{"formula": "Zr2MnFeIr2Al2", "sg": "P-4m2", "xc": "PBEsol", "lowest optical phonon at the zone centre (negative if imaginary) [cm⁻¹]": 108.2}